{"compound": "zirconium disulphide", "system": "nanosheet, in-plane uniaxial ε = +4.8%, ⊥ shortest lattice translation, other dimensions kept constant", "method": "GGA-PBEsol", "theoretical energy band gap [eV]": 1.14}
{"compound": "SnCdO2", "space_group": "P4mm", "system": "on the lattice of SnZnO2", "method": "HSE06@PBE", "theoretical energy band gap [eV]": 1.03}
{"compound": "CuAu-ordered In0.5Al0.5As", "method": "GW (G0W0@PBE)", "theoretical energy band gap [eV]": 1.36}
{"compound": "PbCdSe2", "space_group": "P3m1", "method": "GGA-PBE", "theoretical energy band gap [eV]": 0.91}
{"compound": "lanthanum yttriate", "space_group": "P3m1", "method": "HSE", "theoretical energy band gap [eV]": 5.58}
{"compound": "B3As2Sb", "space_group": "P3m1", "system": "-2.4% uniaxial deformation along [0001], cell otherwise fixed", "method": "HSE06@PBE", "theoretical energy band gap [eV]": 1.34}
{"compound": "Zr2MoRu3Si3", "space_group": "Amm2", "system": "+1% uniaxial strain parallel to [100]", "method": "r²SCAN", "theoretical energy band gap [eV]": 0.00}
{"compound": "WSnS3Se", "space_group": "P3m1", "method": "rev-vdW-DF2", "theoretical energy band gap [eV]": 0.00}